First-principles data

- Li4Mn3O7 (space group P-1): r²SCAN+U Gibbs free energy of OH adsorption 1.16 eV, oxygen evolution overpotential η 0.42 V, free energy change from *OH to *O 1.62 eV, absolute deviation of ΔG_O − ΔG_OH from 1.6 eV 0.02 eV
- ZnAlSbTe (space group R3m): HSE06+D3 E_form -0.34 eV per atom
- orthorhombic LaMg2Ni (space group Cmcm): r2SCAN E_form -0.21 eV per atom
- rhombohedral Bi6MoO12 (space group R-3): the study of doping limits (r²SCAN+rVV10, against HSE06's band edges) n-type doping limit below the CBM 0.41 eV
- Mg3CdGa8Sn4N16 (space group I-4m2): r²SCANh E_form -0.45 eV per atom
- ZnGaPS (space group R3m): r2SCAN density 4.12 g cm⁻³, energy relative to competing phases 25 meV atom⁻¹, E_coh per atom 3.39 eV per atom
- K3Cu3P2 (space group R-3m): r²SCAN+rVV10 shear modulus μ 15 GPa, elastic modulus (E) 39 GPa
- monoclinic ordered Bi2Te0.5S2.5(001) slab (space group C2/m): r²SCAN+rVV10 γ_surf 0.24 J/m2
- monoclinic Li2TiO3: r2SCAN electron polaron level below the CBM 1.81 eV, self-trapping energy of the electron polaron 0.70 eV, self-trapping energy of a metal- or metalloid-centered electron polaron 0.70 eV
- epsilon-Ti2N (space group P42/mnm), (210) surface: r2SCAN γ_surf 2.41 J/m2
- orthorhombic ZrCoSi (space group Pnma): r2SCAN rms Fermi velocity 2.08 10⁵ m/s, ω_p,a 1.88 eV, plasma frequency along the b axis 1.80 eV, c-axis plasma frequency 1.86 eV
- hexagonal MgNiMn3O8 (space group P63mc): r²SCAN+U volume per atom 10.1 A^3/atom
- AlS (space group R3m): r²SCAN+D4 bulk modulus B 33 GPa
- triclinic Ca4HfN4 (space group P-1): r2SCAN hydrogenic donor ionization energy E_D 38.5 meV, a_B* of a hydrogen-like donor 13.6 angstrom, static dielectric constant for point-charge screening 13.7
- weberite-type Ho3TaO7: r2SCAN density 9.06 g cm⁻³, energy relative to competing phases -6 meV atom⁻¹
- monoclinic VP4 (space group C2/c): r2SCAN E_form -0.45 eV per atom
- Ba3(BO3)As (space group P63/mmc), (10-12) surface: r2SCAN (remark: about 0.6 eV more on a face of like energy) electron affinity χ from a semilocal functional 0.29 eV, ionisation energy I at the semilocal level 2.11 eV
- orthorhombic Mg3Hg12RuS16(001) slab (space group Fmm2): r²SCAN+rVV10 γ_surf 0.51 J/m2
- orthorhombic Y2Ni2Ga (space group Immm): r2SCAN density 6.60 g cm⁻³, energy relative to competing phases -11 meV atom⁻¹, E_coh per atom 4.63 eV per atom, electronic density of states at the Fermi level N(E_F) 0.57 per eV per atom
- VAl5 (space group P6322): r2SCAN bulk modulus B 104 GPa
- monoclinic Sc3PtGe3(10-1) slab (space group C2/m): r2SCAN γ_surf 1.36 J/m2
- monoclinic La6Ga11TaO28 (space group C2): r²SCAN+rVV10 E_form -2.80 eV per atom
- orthorhombic YNiGe (space group Pnma): r2SCAN net magnetic moment μ 0.00 Bohr magnetons per atom
- brookite (TiO2): DD-r²SCANH theoretical electronic band gap 4.08 eV; vs lab value: band gap 3.0 eV (brookite)